Simulation summary

r2SCAN meta-GGA run on Sr₂Ca₄TeS₅ (space group #5) finished: static dielectric constant κ = 12
r2SCAN meta-GGA run on CaY₂O₄ (space group #63) finished: static dielectric constant κ = 27
DFT (PBEsol) run on NaLuO2 (space group P63/mmc) finished: static dielectric constant κ = 15
DFT (PBEsol) run on ScZnAlO₄ (space group #160) finished: static dielectric constant κ = 13
DFT (PBEsol) run on InGaAlN₃ (space group #8) (remark: doubtful) finished: static dielectric constant κ = 11
r2SCAN meta-GGA run on GeSe₂O₆ (space group #14), -1% (100) biaxial strain finished: static dielectric constant κ = 7
r2SCAN meta-GGA run on CaLa₂SnO₆ (space group #146) finished: static dielectric constant κ = 25
r2SCAN meta-GGA run on Rb2Li2TeSe (space group Imma), +2% uniaxial strain along [001], other dimensions held finished: static dielectric constant κ = 9
r2SCAN meta-GGA run on GaAlSSe₂ (space group #9) finished: static dielectric constant κ = 9
r2SCAN meta-GGA run on ordered KLiS₀.₅Se₀.₅ (space group #99) finished: static dielectric constant κ = 8
r2SCAN meta-GGA run on B₂CSe (space group #122) (remark: doubtful) finished: static dielectric constant κ = 10
DFT (PBEsol) run on B8 magnesium telluride, +3% (11-20) biaxial strain finished: static dielectric constant κ = 23 [expt.: unstrained MgTe (β, wurtzite, P63mc): static permittivity 6.1]